DFT (r2SCAN) predicts that Y2Ir2Sn (Immm, orthorhombic) has a bulk modulus B0 of 128 GPa.
DFT (r2SCAN) predicts that LaInGaSn (Pmmm, orthorhombic) has a bulk modulus B0 of 59 GPa.
r2SCAN+U predicts that MnIn2GaO6 (P1, triclinic) has a bulk modulus B0 of 171 GPa.
DFT (r2SCAN) predicts that PbB4O7 (Pmn21, orthorhombic) has a bulk modulus B0 of 159 GPa.